## gaseous SbMe2(NiPr2)⁺, doublet, cation of: (diisopropylamido)dimethylantimony
ωB97X-D3(BJ) results
remark: the ion is at best metastable
Sb-C distance (center to ligand): 2.123 Å
Sb-N distance: 2.164 Å
C-Sb-C angle: 97 degrees
C-Sb-N angle: 92 degrees